DFT results

At the PBEsol level, hexagonal-diamond Ge (#194) (+1% uniaxial strain along [11-20]) shows an average Poisson strain of -0.197 %.
At the PBE+D3(BJ) level, ordered W₀.₇₅Mo₀.₂₅S₂ (#187) (-0.5% uniaxial strain along [1-100]) shows an average Poisson strain of 0.086 %.
At the r²SCAN level, BaSrMn₂O₆ (#187) (-2.4% uniaxial strain along [1-100]) (remark: not the ground state) shows an average Poisson strain of 0.548 %.
According to PBE+D3(BJ), Sn₃S₅Se (#156) (-1% uniaxial strain along [11-20]) has an average Poisson strain of 0.287 %.